Computed values

Calculations on one NH3 molecule in amorphous organosilicate dielectric (SiCOH) averaging 0.33 methyl groups per silicon atom (simulated as Si30C10O55H30) (at rest in the lowest-energy site of one cell, centered 2.8 Å from the nearest atom of the pristine glass, shortest contact H–O 2.44 Å) with r2SCAN+rVV10 (remark: the glass is a bond-switching model) yield a net charge of the molecule from Bader analysis of 0.02 e, a max. bond length (molecule) of 1.021 Å, a largest atomic displacement u_max (glass atoms only) of 0.37 Å and a strain energy stored in the glass of 0.02 eV. With transition-state theory on optB88-vdW//r2SCAN+rVV10, we obtain for the reaction Ti(NMe2)4 → C8H23N4Ti* + H* (by C-H scission; Ti(NMe2)4 = tetrakis(dimethylamido)titanium) at a full inhibitor layer of acetylacetone (enol) (bound by Hacac → C5H7O2* + ½ H2; 2.5 per nm²) on bare Ru(0001) (1.57 nm² cell, gas at 10 Pa) (remark: not checked against measurements; the inhibitors move aside, over an unknown barrier; with estimated vibrations) a base-10 logarithm of the unimolecular rate constant from the adsorbed state in s⁻¹ at 250 °C of -5.7. With ωB97M-V//ωB97X-D3(BJ), we obtain for gaseous HfF2(NH3) (name: amminedifluorohafnium) a Hf 5d weight in the excess-electron MO of the fragmented anion of 92 %, a portion of the attached electron's MO in the fragmented anion not spanned by the occupied free-atom shells of 5 % and a r_rms of the excess-electron orbital (fragmented anion) of 1.5 Å. Calculations on the gas-phase dissociative ionization e⁻ + SeHMe → SeMe + H⁺ + 2 e⁻ with PBE0-D3(BJ)//ωB97X-D3(BJ) (remark: not checked against measurements) yield a thermochemical threshold at 0 K of 16.72 eV. With DD-PBE0 on r2SCAN+rVV10 geometries, we obtain for a (001) superlattice of anatase TiO2 and HfO2 (1 and 1 cation planes in turn, stress-free, space group C2) (remark: not checked against measurements) a calculated Eg of 4.29 eV. With PBE0-D3(BJ)//ωB97X-D3(BJ), we obtain for the dipolar dissociation (DD) channel e⁻ + PtH2 → H⁻ + [PtH]⁺ + e⁻ (gas phase) (remark: not checked against measurements) a thermochemical threshold at 0 K of 11.78 eV. Calculations on an O atom (bonded to 2 In, 1 Ga and 1 Zn; 2.77 Å from the defect) at interstitial H (charge -1; as H on metal; nearest metals Zn at 1.7 Å, Zn at 1.7 Å, In at 2.7 Å, In at 3.2 Å and Zn at 3.4 Å) in non-crystalline In–Ga–Zn oxide with [In]:[Ga]:[Zn] = 2:1:2 with LAK on r2SCAN geometries (remark: such values missed their lab check; a learned potential made the glass; usually not the lowest form at this charge; the sign means little, as η is near 1) yield a ¹⁷O C_Q of -1.66 MHz. With r²SCAN, we obtain for wurtzite GaN with Li on 8.33% of the cation sites and Hf on 16.7% of the cation sites (stress-free, one quasi-random Ga36Hf8Li4N48 cell) (remark: not checked against measurements) a kt² of 7.1 %. With HSE06-D3(BJ)//r2SCAN+rVV10, we obtain for the reaction Al(CH3)2* + F* + CH4(g) → Al(CH3)3* + HF(g) at a top Al atom (originally bonded to 5 F) on α-AlF3(01-12) at its fivefold site (1.92 nm² cell) (remark: not checked against measurements; a state may be metastable; includes a rearrangement of the surface) a reaction energy of ligand uptake of 2.80 eV. With r2SCAN ΔSCF on r2SCAN+rVV10 geometries, we obtain for an I atom (bonded to Si, and to Ir of the surface) of intact adsorbed SiH2I2 on Ir(111)-(2×2) with 0.25 ML of O in fcc sites (coverage 0.98 × 10¹⁴ cm⁻²) (remark: its lab check passed, but had no case like this; at best metastable, as a reacted form is lower) an I 3d5/2 binding energy (referenced to the Fermi level, calibrated to one measured line) of 619.37 eV. Calculations on PH3 adsorption on hydroxylated hexagonal La2O3(0001), OH coverage 10.0 nm⁻² (not dissociated, surface concentration 0.83E14 cm-2) with r2SCAN+rVV10 (remark: one of several forms of this termination; the surface is metastable, as it has a lower form; a bond of the surface opens) yield a total Bader charge summed over the adsorbate atoms, net of nuclear charge of 0.00 e and a vacuum energy level shift on adsorption of 0.11 eV. Calculations on an O atom (bonded to 1 In and 2 Ga; 2.93 Å from the defect) at interstitial H (charge +1; as a hydroxyl; nearest metals In at 2.3 Å, Ga at 2.4 Å, In at 2.5 Å, Ga at 2.6 Å and Ga at 2.9 Å) in non-crystalline InGaZnO4 with r²SCAN (remark: such values missed their lab check; a learned potential made the glass) yield a ¹⁷O C_Q of 3.43 MHz and a quadrupole asymmetry parameter η of 0.64. Calculations on a Ga atom (neighbours O at 1.88, 1.91, 1.94, 1.95 and 1.96 Å; nearest metal Ga at 2.83 Å; 2.47 Å from the defect) at interstitial H (charge +1; as a hydroxyl; nearest metals Ga at 2.4 Å, Ga at 2.5 Å, Ga at 3.0 Å, Ga at 3.3 Å and Ga at 3.4 Å) in non-crystalline Ga2O3 with r2SCAN ΔSCF (remark: not checked against measurements; a learned potential made the glass; without the cell's charged background, about 0.2 eV higher per unit of positive charge) yield a core-electron binding energy shift ΔCEBE of Ga 2p from the Ga mean in the defect-free film of 0.37 eV. With r²SCAN, we obtain for the 180° domain wall on (010) in polar orthorhombic (Pca21) ZrO2 (wall preserving the tetragonal pattern but offsetting the polar layers by half a cell, Δa/a = 0% and Δb/b = -3% at right angles to the polar axis) (remark: not checked against measurements) a γDW of 342.8 mJ/m², a rigid-wall hopping barrier for one step, O staying in its cation tetrahedron of 70.7 mJ/m² and a polarization jump across the domain wall, O kept within its cation tetrahedron of 116.6 μC/cm2. Calculations on the elementary step CH3NH2* + * → CH3* + NH2* on W(110) with r2SCAN+rVV10//rev-vdW-DF2 (remark: the same calculation in rev-vdW-DF2 missed its lab check; only an estimate, as no saddle converged) yield an activation energy (Ea) relative to the adsorbed reactant state of 1.12 eV and a TS energy vs. gas-phase reactant of -0.42 eV. Calculations on an adlayer of OH on Si-terminated IrSi(011) (axes b < a < c) (1.57 nm² cell) with rev-vdW-DF2 yield a φ (coverage 0.6 nm⁻²) of 4.95 eV, a Δq_Bader per adsorbate (mean, negative for electron gain) at 0.6 nm⁻² of -0.80 e, a φ (coverage 2.5 nm⁻²) of 4.97 eV, a Δq_Bader per adsorbate (mean, negative for electron gain) at 2.5 nm⁻² of -0.79 e, a φ (coverage 5.1 nm⁻²) of 4.98 eV and a Δq_Bader per adsorbate (mean, negative for electron gain) at 5.1 nm⁻² of -0.79 e.